1. tetragonal Pb8Te in I4/mmm: PET-MAD-S 1.6 (machine-learned potential) volume 31.3 Å³ per atom
2. monoclinic ordered In0.375Ga0.125Al0.5N in Pm, neutral N vacancy (site 1 of 8), relative to the pure elements, supercell of 32 atoms: r2SCAN formation energy 4.93 eV
3. monoclinic Bi2CaO4(001) slab in C2/m, film 6.1 angstroms in thickness: PBEsol calculated band gap 2.24 eV
4. rhombohedral Al6C3N2 in R-3m, Pb-for-Al substitution (next to 3 C), 1-in-18 replacement: r2SCAN (remark: doubtful: the moment doesn't fit the electron count, so bands are partly filled on this k-mesh) net spin moment of the cell 0.625 μB, largest spin moment on one atom 0.013 μB
5. MgBe2Zn2S5 in R3m, (11-20) surface, 5.5 Å film: r2SCAN electron affinity 3.37 eV
6. A15 Mo3Sn in Pm-3n, Ga substituting for Mo, 1 in 24: PBEsol substitution energy 1.03 eV
7. LiNbO3-type ZnGeO3 in R3c, Ni-for-Zn substitution, 1-in-8 replacement: PBEsol net spin moment of the cell 2 μB, largest spin moment on one atom 1.550 μB
8. Ba2HfMoO6 in Fm-3m, neutral Mo-on-Hf antisite, 40-atom cell: revTPSS (remark: doubtful) density of states within about 0.4 eV of the Fermi level 0.355 states/eV per atom, spin polarisation near the Fermi level 14.78 %, net spin moment of the cell 1.42 μB, largest spin moment on one atom 1.103 μB